Simulation summary

Q: What does HSE06 ΔSCF on r2SCAN+rVV10 geometries give for a surface Zr atom (bonded to 6 O, and to F of the adsorbate; 1.7 Å below the adsorbate-free surface's top heavy atom; one of 3 alike) beside reacted NF3 (split into NO (with O from the slab, with no bond to the surface) and 3 × F (on Zr)) on hydroxyl-covered monoclinic ZrO<sub>2</sub>(-111) with a bridging OH density of 4.5 × 10¹⁴ cm⁻² (at a coverage of 0.75/nm²) (remark: its lab check passed, but had no case like this; its calibration, in a metal, may not carry over; other products may be lower; less sure for a transition metal in a compound)?
A: The Zr 3d5/2 binding energy (referenced to the vacuum level of the adsorbate-free surface, calibrated to one measured line) is 186.41 eV.